Calculated properties

Calculations on Si5C in I-4m2 (on the lattice of Ge5C) with HSE06 (remark: doubtful) yield a computed Eg of 0.3 eV. With HSE06, we obtain for tetragonal AgRuTi4 in P4/mmm a computed Eg of 0.0 eV. With OFR2, we obtain for monoclinic SnCaI4 in C2/m a computed Eg of 2.3 eV. Calculations on MgGeF6 in Fm-3m with RS-DDH+SOC yield a computed Eg of 12.2 eV. With DD-r2SCANH, we obtain for monoclinic BiSrBS4 in C2/m (+2.4% biaxial strain in the (100) plane) a computed Eg of 3.1 eV. With PBEsol, we obtain for Hf3TiRu2Pt2Sb4 in C2 a computed Eg of 1.0 eV. With B3LYP+SOC, we obtain for orthorhombic BaN6 (barium azide) in Fddd a computed Eg of 5.3 eV. Calculations on Al2HfN2 in R-3m with M06-SX yield a computed Eg of 0.0 eV.